Simulation summary

Crystal	Case	Theory	Remark	Result
perovskite BaTiO3 with 1 Ta for Ti and 1 N for O in 8 formula units	lowest arrangement found, stress-free, space group Cm, pseudocubic axes a ≤ b ≤ c	PBEsol on r²SCAN+rVV10 geometries	not checked against measurements	mean Born effective charge of Ba along a 2.80 e; mean Born effective charge of Ba along b 2.80 e; mean Born effective charge of Ba along c 2.78 e; mean Born effective charge of Ti along a 6.26 e; mean Born effective charge of Ti along b 6.26 e; mean Born effective charge of Ti along c 6.03 e
perovskite BaTiO3 with 4 Ba replaced by Bi and 4 Ti by Sc in a supercell of 8 formula units	one quasi-random cell, stress-free, space group Cc, pseudocubic axes a ≤ b ≤ c	PBEsol on r²SCAN+rVV10 geometries	not checked against measurements	mean Born effective charge of Ba along a 2.93 e; mean Born effective charge of Ba along b 2.93 e; mean Born effective charge of Ba along c 2.85 e; mean Born effective charge of Bi along a 4.67 e; mean Born effective charge of Bi along b 4.67 e; mean Born effective charge of Bi along c 3.42 e